{"formula": "a-InGaZnO (In:Ga:Zn = 3:1:1)", "case": "O atom (bonded to 2 In and 1 Ga; 3.12 Å from the defect) at interstitial H (charge -1; as a hydroxyl; nearest metals Ga at 2.5 Å, In at 2.7 Å, In at 3.0 Å, In at 3.0 Å and In at 3.3 Å)", "xc": "HSE06 on r2SCAN geometries", "remark": "such values missed their lab check; a learned potential made the glass; it may ionize in a larger cell; metals trap two of the electrons, and in HSE06 such forms are almost never as stable as charge +1; includes a lasting rearrangement of the glass", "quadrupole coupling C_Q of ¹⁷O [MHz]": 2.98}
{"formula": "a-InGaZnO (In:Ga:Zn = 1:3:6)", "case": "O atom (bonded to 1 Ga and 2 Zn; 3.83 Å from the defect) at interstitial H (charge -1; as a hydroxyl; nearest metals Zn at 2.4 Å, Zn at 2.4 Å, Zn at 2.6 Å, Zn at 2.7 Å and In at 2.7 Å)", "xc": "LAK on r2SCAN geometries", "remark": "such values missed their lab check; a learned potential made the glass; it may ionize in a larger cell; metals trap two of the electrons, and in HSE06 such forms are almost never as stable as charge +1", "quadrupole coupling C_Q of ¹⁷O [MHz]": 4.52}
{"formula": "amorphous InGaZnO4 of low density (5.24 g/cm³)", "case": "O atom (bonded to 1 Ga and 2 Zn; to 1 In, 1 Ga and 2 Zn without the defect; 3.09 Å from the defect) at interstitial H (charge -1; as a hydroxyl; nearest metals Zn at 2.4 Å, Zn at 2.5 Å, Zn at 2.6 Å, In at 3.1 Å and Ga at 3.3 Å)", "xc": "LAK on r2SCAN geometries", "remark": "such values missed their lab check; a learned potential made the glass; metals trap two of the electrons, and in HSE06 such forms are almost never as stable as charge +1; includes a lasting rearrangement of the glass", "quadrupole coupling C_Q of ¹⁷O [MHz]": 4.67}
{"formula": "a-InGaZnO (In:Ga:Zn = 1:3:2)", "case": "O atom (bonded to 3 Ga at 1.84 to 1.91 Å), no defects, quench #2", "xc": "r2SCAN", "remark": "such values missed their lab check; a learned potential made the glass", "quadrupole coupling C_Q of ¹⁷O [MHz]": 5.20, "field-gradient asymmetry η": 0.23}
{"formula": "a-InGaZnO (In:Ga:Zn = 2:3:1)", "case": "O atom (bonded to 2 In and 1 Ga at 1.83 to 2.11 Å), no defects, quench #2", "xc": "LAK on r2SCAN geometries", "remark": "such values missed their lab check; a learned potential made the glass", "quadrupole coupling C_Q of ¹⁷O [MHz]": 5.17}
{"formula": "a-InGaZnO (In:Ga:Zn = 4:1:1)", "case": "O atom (bonded to 3 In and 1 Ga; 3.48 Å from the defect) at interstitial H (charge +1; as a hydroxyl; nearest metals Zn at 2.5 Å, In at 2.6 Å, Ga at 2.6 Å, In at 2.7 Å and In at 3.0 Å)", "xc": "r2SCAN", "remark": "such values missed their lab check; a learned potential made the glass", "quadrupole coupling C_Q of ¹⁷O [MHz]": -1.55, "field-gradient asymmetry η": 0.81}
{"formula": "indium zinc oxide (amorphous, 2 In per 1 Zn)", "case": "O atom (bonded to 4 In and 1 Zn at 1.94 to 2.56 Å), no defects, quench #1", "xc": "r2SCAN", "remark": "such values missed their lab check; a learned potential made the glass", "quadrupole coupling C_Q of ¹⁷O [MHz]": 1.96, "field-gradient asymmetry η": 0.59}
{"formula": "a-InGaZnO (In:Ga:Zn = 5:1:6)", "case": "O atom (bonded to 1 In and 3 Zn; 3.01 Å from the defect) at an O vacancy holding one H (charge -1; as H on metal; the missing O was bonded to 1 In, 1 Ga and 1 Zn; nearest metals Ga at 1.6 Å, In at 2.2 Å, Zn at 2.9 Å, In at 3.3 Å and In at 3.5 Å)", "xc": "HSE06 on r2SCAN geometries", "remark": "such values missed their lab check; a learned potential made the glass; it may ionize in a larger cell; metals trap two of the electrons, and in HSE06 such forms are almost never as stable as charge +1", "quadrupole coupling C_Q of ¹⁷O [MHz]": 1.59}
{"formula": "a-InGaZnO (In:Ga:Zn = 1:1:4)", "case": "O atom (bonded to 2 Ga and 1 Zn; 3.71 Å from the defect) at an O vacancy (charge +2; the missing O was bonded to 2 In, 1 Ga and 1 Zn; nearest metals In at 1.9 Å, Zn at 2.0 Å, Ga at 2.4 Å, In at 2.6 Å and Zn at 3.2 Å)", "xc": "r2SCAN", "remark": "such values missed their lab check; a learned potential made the glass", "quadrupole coupling C_Q of ¹⁷O [MHz]": 4.88, "field-gradient asymmetry η": 0.41}
{"formula": "a-InGaZnO (In:Ga:Zn = 10:1:1)", "case": "O atom (bonded to 4 In; 3.75 Å from the defect) at an O vacancy (charge 0; the missing O was bonded to 2 In and 1 Ga; nearest metals In at 1.7 Å, In at 1.8 Å, Ga at 2.2 Å, In at 3.6 Å and Zn at 3.8 Å)", "xc": "r2SCAN", "remark": "such values missed their lab check; a learned potential made the glass; it may ionize in a larger cell", "quadrupole coupling C_Q of ¹⁷O [MHz]": -2.28, "field-gradient asymmetry η": 0.86}
{"formula": "indium gallium oxide (amorphous, 3 In per 1 Ga)", "case": "O atom (bonded to 4 In at 2.07 to 2.60 Å), no defects, quench #1", "xc": "HSE06 on r2SCAN geometries", "remark": "such values missed their lab check; a learned potential made the glass", "quadrupole coupling C_Q of ¹⁷O [MHz]": 4.21}
{"formula": "a-InGaZnO (In:Ga:Zn = 4:2:3)", "case": "O atom (bonded to 2 In and 2 Zn; 3.02 Å from the defect) at an O vacancy holding one H (charge +1; as H on metal; the missing O was bonded to 2 In and 1 Ga; nearest metals Ga at 1.6 Å, In at 2.1 Å, In at 2.9 Å, In at 3.1 Å and Ga at 3.2 Å)", "xc": "r2SCAN", "remark": "such values missed their lab check; a learned potential made the glass", "quadrupole coupling C_Q of ¹⁷O [MHz]": -3.33, "field-gradient asymmetry η": 0.62}
{"formula": "amorphous In-Ga-Zn oxide (In:Ga:Zn = 2:2:1)", "case": "O atom (bonded to 1 In, 1 Ga and 1 Zn; 3.51 Å from the defect) at interstitial H (charge +1; as a hydroxyl; nearest metals In at 2.3 Å, Ga at 2.6 Å, In at 2.6 Å, In at 2.7 Å and Ga at 2.9 Å)", "xc": "r2SCAN", "remark": "such values missed their lab check; a learned potential made the glass", "quadrupole coupling C_Q of ¹⁷O [MHz]": 5.70, "field-gradient asymmetry η": 0.07}
{"formula": "gallium zinc oxide (amorphous, 1 Ga per 5 Zn)", "case": "O atom (bonded to 1 Ga and 2 Zn; 2.57 Å from the defect) at interstitial H (charge +1; as a hydroxyl; nearest metals Zn at 2.6 Å, Zn at 2.7 Å, Zn at 2.8 Å, Zn at 3.0 Å and Zn at 3.0 Å)", "xc": "LAK on r2SCAN geometries", "remark": "such values missed their lab check; a learned potential made the glass; includes a lasting rearrangement of the glass", "quadrupole coupling C_Q of ¹⁷O [MHz]": 3.84}
{"formula": "a-InGaZnO (In:Ga:Zn = 2:1:1)", "case": "O atom (bonded to 3 In at 2.07 to 2.20 Å), no defects, quench #5", "xc": "HSE06 on r2SCAN geometries", "remark": "such values missed their lab check; a learned potential made the glass", "quadrupole coupling C_Q of ¹⁷O [MHz]": 4.47}
{"formula": "Ga2O3 with an amorphous structure", "case": "O atom (bonded to 3 Ga; 3.28 Å from the defect) at an O vacancy holding two H (charge +2; as one H on metal and a hydroxyl; the missing O was bonded to 3 Ga; nearest metals Ga at 1.8 Å, Ga at 1.9 Å, Ga at 2.2 Å, Ga at 2.8 Å and Ga at 2.9 Å)", "xc": "r2SCAN", "remark": "such values missed their lab check; a learned potential made the glass", "quadrupole coupling C_Q of ¹⁷O [MHz]": 6.19, "field-gradient asymmetry η": 0.35}
{"formula": "indium zinc oxide (amorphous, 1 In per 3 Zn)", "case": "O atom (bonded to 1 In and 3 Zn at 1.98 to 2.18 Å), no defects, quench #1", "xc": "r2SCAN with semicore states", "remark": "such values missed their lab check; a learned potential made the glass", "quadrupole coupling C_Q of ¹⁷O [MHz]": 2.25}
{"formula": "a-InGaZnO (In:Ga:Zn = 3:2:1)", "case": "O atom (bonded to 2 In, 1 Ga and 1 Zn; to 1 In, 1 Ga and 1 Zn without the defect; 3.93 Å from the defect) at an O vacancy holding one H (charge -1; as H on metal; the missing O was bonded to 2 In and 2 Ga; nearest metals In at 2.0 Å, In at 2.3 Å, Ga at 2.3 Å, Ga at 2.3 Å and In at 2.9 Å)", "xc": "r2SCAN", "remark": "such values missed their lab check; a learned potential made the glass; it may ionize in a larger cell; metals trap two of the electrons, and in HSE06 such forms are almost never as stable as charge +1; the sign means little, as η is near 1", "quadrupole coupling C_Q of ¹⁷O [MHz]": -2.22, "field-gradient asymmetry η": 0.97}
{"formula": "a-InGaZnO (In:Ga:Zn = 1:1:2)", "case": "O atom (bonded to 4 In; 2.86 Å from the defect) at an O vacancy holding two H (charge 0; as two H on metals; the missing O was bonded to 2 In and 2 Zn; nearest metals Zn at 1.8 Å, In at 2.2 Å, In at 2.4 Å, Zn at 3.0 Å and Ga at 3.4 Å)", "xc": "HSE06 on r2SCAN geometries", "remark": "such values missed their lab check; a learned potential made the glass; the sign means little, as η is near 1", "quadrupole coupling C_Q of ¹⁷O [MHz]": -1.24}
{"formula": "a-InGaZnO (In:Ga:Zn = 3:1:2)", "case": "O atom (bonded to 3 In and 1 Zn; 3.53 Å from the defect) at an O vacancy (charge 0; the missing O was bonded to 3 In; nearest metals In at 1.8 Å, In at 1.8 Å, In at 2.1 Å, Ga at 3.6 Å and Zn at 3.7 Å)", "xc": "r2SCAN", "remark": "such values missed their lab check; a learned potential made the glass", "quadrupole coupling C_Q of ¹⁷O [MHz]": -1.61, "field-gradient asymmetry η": 0.78}
{"formula": "indium zinc oxide (amorphous, 1 In per 2 Zn)", "case": "O atom (bonded to 2 In and 2 Zn; 3.36 Å from the defect) at an O vacancy holding two H (charge +2; as one H on metal and a hydroxyl; the missing O was bonded to 2 In and 2 Zn; nearest metals Zn at 2.0 Å, In at 2.1 Å, In at 2.6 Å, Zn at 3.0 Å and Zn at 3.0 Å)", "xc": "LAK on r2SCAN geometries", "remark": "such values missed their lab check; a learned potential made the glass", "quadrupole coupling C_Q of ¹⁷O [MHz]": 2.40}
{"formula": "indium zinc oxide (amorphous, 1 In per 1 Zn)", "case": "O atom (bonded to 3 In and 1 Zn; 2.85 Å from the defect) at interstitial H (charge -1; as H on metal; nearest metals In at 1.7 Å, In at 1.9 Å, In at 2.7 Å, In at 2.8 Å and In at 3.4 Å)", "xc": "r2SCAN", "remark": "such values missed their lab check; a learned potential made the glass; usually not the lowest form at this charge; the sign means little, as η is near 1", "quadrupole coupling C_Q of ¹⁷O [MHz]": -2.56, "field-gradient asymmetry η": 0.93}
{"formula": "gallium zinc oxide (amorphous, 2 Ga per 1 Zn)", "case": "O atom (bonded to 2 Ga and 2 Zn; 3.95 Å from the defect) at interstitial H (charge -1; as a hydroxyl; nearest metals Ga at 2.4 Å, Ga at 2.4 Å, Ga at 2.5 Å, Ga at 2.5 Å and Ga at 2.6 Å)", "xc": "r2SCAN", "remark": "such values missed their lab check; a learned potential made the glass; metals trap two of the electrons, and in HSE06 such forms are almost never as stable as charge +1", "quadrupole coupling C_Q of ¹⁷O [MHz]": 1.61, "field-gradient asymmetry η": 0.21}
{"formula": "a-InGaZnO (In:Ga:Zn = 1:2:1)", "case": "O atom (bonded to 1 In and 2 Ga; 3.58 Å from the defect) at an O vacancy holding two H (charge +2; as one H on metal and a hydroxyl; the missing O was bonded to 1 Ga and 3 Zn; nearest metals Zn at 1.8 Å, Zn at 1.9 Å, Zn at 2.1 Å, Ga at 2.4 Å and In at 3.4 Å)", "xc": "HSE06 on r2SCAN geometries", "remark": "such values missed their lab check; a learned potential made the glass", "quadrupole coupling C_Q of ¹⁷O [MHz]": 5.61}
{"formula": "indium gallium oxide (amorphous, 1 In per 2 Ga)", "case": "O atom (bonded to 2 In and 1 Ga; 3.77 Å from the defect) at an O vacancy (charge +2; the missing O was bonded to 1 In and 2 Ga; nearest metals Ga at 1.7 Å, Ga at 1.9 Å, In at 2.2 Å, In at 3.2 Å and Ga at 3.5 Å)", "xc": "r2SCAN", "remark": "such values missed their lab check; a learned potential made the glass; the sign means little, as η is near 1", "quadrupole coupling C_Q of ¹⁷O [MHz]": 4.15, "field-gradient asymmetry η": 0.99}
{"formula": "a-InGaZnO (In:Ga:Zn = 2:1:2)", "case": "O atom (bonded to 3 In and 1 Zn; 3.10 Å from the defect) at an O vacancy (charge +2; the missing O was bonded to 2 Ga and 1 Zn; nearest metals Zn at 2.1 Å, Ga at 2.3 Å, Ga at 2.8 Å, Zn at 3.1 Å and In at 3.1 Å)", "xc": "HSE06 on r2SCAN geometries", "remark": "such values missed their lab check; a learned potential made the glass", "quadrupole coupling C_Q of ¹⁷O [MHz]": 3.24}
{"formula": "amorphous In-Zn oxide (In:Zn = 5:1)", "case": "O atom (bonded to 4 In; 2.84 Å from the defect) at interstitial H (charge +1; as a hydroxyl; nearest metals In at 2.6 Å, In at 2.7 Å, In at 2.7 Å, In at 2.8 Å and In at 3.0 Å)", "xc": "r2SCAN", "remark": "such values missed their lab check; a learned potential made the glass", "quadrupole coupling C_Q of ¹⁷O [MHz]": -2.06, "field-gradient asymmetry η": 0.62}
{"formula": "a-InGaZnO (In:Ga:Zn = 5:1:3)", "case": "O atom (bonded to 1 In and 2 Zn; to 2 In and 2 Zn without the defect; 2.87 Å from the defect) at interstitial H (charge -1; as H on metal; nearest metals Zn at 1.7 Å, Ga at 1.7 Å, Zn at 2.8 Å, Zn at 2.9 Å and Ga at 3.1 Å)", "xc": "HSE06 on r2SCAN geometries", "remark": "such values missed their lab check; a learned potential made the glass; usually not the lowest form at this charge; includes a lasting rearrangement of the glass", "quadrupole coupling C_Q of ¹⁷O [MHz]": 4.46}